1. Ge substitutional at the W site of freestanding single-layer 2H-WSe₂: r2SCAN+rVV10 (remark: not checked against measurements) formation energy when neutral (from diamond-structure Ge and bcc W) 4.25 eV
2. Si substitutional at the Mo site of freestanding single-layer 2H-MoS₂: HSE06 hybrid DFT (remark: not checked against measurements) formation energy when neutral (from diamond-structure Si and bcc Mo) 4.42 eV
3. Ni substitutional at the S site of freestanding single-layer 2H-WS₂: HSE06 hybrid DFT (remark: a hybrid suits the metal reservoir poorly; not checked against measurements) formation energy when neutral (from fcc Ni and α-S) 3.41 eV
4. Cr_Hf in free-standing monolayer 1T-HfS₂: rev-vdW-DF2 (remark: depends on the cell's size; not checked against measurements) formation energy when neutral (from bcc Cr and hcp Hf) 3.76 eV
5. Au substitutional at the Mo site of freestanding single-layer 2H-MoSe₂: r2SCAN+rVV10 (remark: not checked against measurements) formation energy when neutral (from fcc Au and bcc Mo) 5.62 eV